Simulation summary

hexagonal antiperovskite Ba₃SbN by r2SCAN => net magnetic moment μ 0.00 μ_B/atom